When InMe3 adsorbed on GaAs(100)-(2×2), ending in As-S pairs (coverage 0.78 per nm², reacted: split into InC2H6 (on As and S) and CH3 (on As), 1 In-C bond opened) is calculated with ωB97M-V//r²SCAN+rVV10 (remark: not checked against measurements; other products may be lower), the reactive adsorption energy from the gas (negative if exothermic) is -1.99 eV.
We ran DFT-r2SCAN on an ordered substitutional alloy with In occupying 1/16 of the Mo sites in molybdenum (Im-3m) (charge-neutral Mo15In cell with Pm-3m symmetry, uniaxial tensile loading along [100], all other stress components relaxed to zero) and found that its volume change (at 1% tensile strain) is 0.4 %, its volume change (at 2.5% tensile strain) is 1.1 %, its volume change (at 5% tensile strain) is 2.1 %, its volume change (at 7.5% tensile strain) is 3.1 %, its volume change (at 10% tensile strain) is 3.9 % and its volume change (at 11.2% tensile strain) is 4.1 %.
We ran DFT-HSE06 on the (Ga(Zr) + N(O)) complex in monoclinic zirconium(IV) oxide (P21/c) (charge +3, spin 1/2, on the O site with 3 Zr at a mean 2.09 Å, about C1 symmetry, nucleus: Zr with 7 O at 2.03 to 2.43 Å, 3.44 Å from the atom with the most spin) (remark: the isotropic part is numerically unsure by about 3 MHz; the isotropic part lacks core polarization) and found that its principal ⁹¹Zr hyperfine value (smallest in size) is -2.87 MHz, its principal ⁹¹Zr hyperfine value (middle in size) is -3.00 MHz and its principal ⁹¹Zr hyperfine value (largest in size) is -6.28 MHz.
When the reaction Zn-O-H* + ZnEt2 → Zn-O-ZnEt* + C2H6 (next cycle's ligand exchange; following O-H* + ZnMe2 → O-ZnMe* + CH4 and then O-ZnMe* + H2O → O-Zn(OH)* + CH4; the grafted Zn is bonded to one O and one OH of the surface) on α-cristobalite SiO2(101) with 4.9 single silanols per nm² (1.63 nm² cell) is calculated with RPBE//r²SCAN+rVV10 (remark: r2SCAN+rVV10 missed its lab check on barriers; a barrierless path may exist; the reference surface relaxed to a lower form), the activation barrier (from the adsorbed state) is 0.81 eV, the transition-state energy (relative to the separated reactants) is 1.38 eV, the reverse barrier (from the adsorbed products) is 1.77 eV and the overall barrier (largest rise from any state to a later one, desorption included) is 1.38 eV.
When an O atom (bonded to 2 In and 2 Zn; 3.17 Å from the defect) at an O vacancy holding one H (charge +1; as H on metal; the missing O was bonded to 1 In and 3 Zn; nearest metals Zn at 1.8 Å, Zn at 2.0 Å, In at 2.4 Å, Zn at 2.5 Å and Zn at 3.0 Å) in amorphous In-Zn mixed oxide with a molar In-to-Zn ratio of 1:3 is calculated with DFT-r2SCAN (remark: such values missed their lab check; a learned potential made the glass), the quadrupole coupling C_Q of ¹⁷O is -3.13 MHz and the field-gradient asymmetry η is 0.37.
We ran DFT-PBEsol on Fe_5 cluster on 1L-MoTe2 (most stable structure located, not reacted with the substrate) (remark: the same calculation in r2SCAN+rVV10 missed its lab check; an atom lies within the surface; includes the cost of raising sunken adatoms to the surface; rests on an intact structure that is metastable against reacting with the surface) and found that its energy to detach one atom as an isolated adatom is -0.26 eV.
We ran r²SCAN-D4//ωB97X-D3(BJ) on the gas-phase reaction Mo(CO)5 + Si(OH)3(Si(OH)3) → Mo(Si(OH)3)2(CO)5 (second reactant: a molecular model of an oxygen vacancy, which is an Si-Si bond; surface modeled: silica) (remark: not checked against measurements) and found that its reaction enthalpy at 298 K is -86.6 kJ/mol.
We ran r²SCAN ΔSCF on r²SCAN+rVV10 geometries on an N atom (in C4H12InN2; bonded to 2 C and In, and to Zn of the surface) of the adsorbed product of the step O-H* + In(NMe2)3 → O-In(NMe2)2* + HNMe2 on hydroxylated w-ZnO(0001) with a bridging OH coverage of 5.6 nm⁻² (adsorbate coverage of 0.92 per nm²) (remark: not checked against measurements; the slab has an unscreened polarization field; the product may have lower forms) and found that its core-level N 1s binding-energy shift (relative to N bonded to 2 C and In in gaseous In(NMe2)3) is -1.93 eV, its initial-state part of the N 1s shift (relative to N bonded to 2 C and In in gaseous In(NMe2)3) is -0.84 eV and its final-state (screening) part of the N 1s shift (relative to N bonded to 2 C and In in gaseous In(NMe2)3) is -1.09 eV.